Computed values

1. Ga4GeTe7 (P-3m1), on the lattice of Sc4GeTe7: r2SCAN+rVV10 theoretical band gap 0.00 eV
2. TaSe$_{2}$, sheet, ε$_{biax}$ = +2% in plane: PBE+SOC theoretical band gap 0.00 eV
3. Mg2CdZnTe4 (P3m1), P3m1 order with 30% unlike pairs: DFT-PBEsol theoretical band gap 1.06 eV
4. LiRb2SbI6 (Fm-3m): DFT-PBEsol theoretical band gap 1.64 eV
5. InGa$_{3}$Se$_{2}$S$_{2}$ (P3m1), ε = +2% along [11-20], all other strain components zero: HSE06@PBE theoretical band gap 1.38 eV
6. InGaS$_{2}$ (P-6m2), +3% [0001] uniaxial strain: DFT (LDA) theoretical band gap 1.01 eV
7. GeSi$_{2}$O$_{6}$ (C222), -2% [001] uniaxial strain: PBE0@PBE theoretical band gap 7.01 eV
8. Ta$_{3}$NiSi$_{4}$ (Pm): RPBE theoretical band gap 0.00 eV